First-principles data

DFT-r2SCAN run on tetragonal Ta2NbAl (space group P4/mmm) finished: average Bader volume per Ta atom = 19.3 Å³, average Bader volume per Nb atom = 16.7 Å³, average Bader volume per Al atom = 14.3 Å³
r2SCAN+rVV10 run on orthorhombic BaYAuTe3 (space group Pnma) finished: average Bader volume per Ba atom = 27.9 Å³, average Bader volume per Y atom = 16.2 Å³, average Bader volume per Au atom = 25.9 Å³, average Bader volume per Te atom = 40.0 Å³
r2SCAN+rVV10 run on triclinic InSe3 (space group P1) finished: average Bader volume per In atom = 21.2 Å³, average Bader volume per Se atom = 32.4 Å³
DFT-r2SCAN run on triclinic La4Zr3O12 (space group P-1) finished: average Bader volume per La atom = 18.5 Å³, average Bader volume per Zr atom = 10.7 Å³, average Bader volume per O atom = 14.9 Å³
DFT-r2SCAN run on orthorhombic Ca2Cu4Al5 (space group Fmmm) finished: average Bader volume per Ca atom = 14.1 Å³, average Bader volume per Cu atom = 23.7 Å³, average Bader volume per Al atom = 14.5 Å³
DFT-r2SCAN run on rhombohedral NiIr (space group R-3m) finished: average Bader volume per Ni atom = 10.2 Å³, average Bader volume per Ir atom = 15.2 Å³
DFT-r2SCAN run on rhombohedral KCrSe2 (space group R-3m) finished: average Bader volume per K atom = 20.8 Å³, average Bader volume per Cr atom = 11.2 Å³, average Bader volume per Se atom = 31.1 Å³
DFT-r2SCAN run on HfBi (space group P213) finished: average Bader volume per Hf atom = 18.0 Å³, average Bader volume per Bi atom = 29.8 Å³
DFT-r2SCAN run on CaNi6Al12 (space group R-3m) finished: average Bader volume per Ca atom = 15.2 Å³, average Bader volume per Ni atom = 25.8 Å³, average Bader volume per Al atom = 9.6 Å³
DFT-r2SCAN run on Ba3ZnIrO6 (space group C2/c) finished: average Bader volume per Ba atom = 22.8 Å³, average Bader volume per Zn atom = 11.2 Å³, average Bader volume per Ir atom = 12.0 Å³, average Bader volume per O atom = 13.3 Å³
DFT-r2SCAN run on monoclinic Sr2Ru2Ge2C (space group C2/m) finished: average Bader volume per Sr atom = 18.9 Å³, average Bader volume per Ru atom = 20.9 Å³, average Bader volume per Ge atom = 24.7 Å³, average Bader volume per C atom = 14.2 Å³
DFT-r2SCAN run on Cu3Sn (space group I4/mmm) finished: average Bader volume per Cu atom = 12.7 Å³, average Bader volume per Sn atom = 17.8 Å³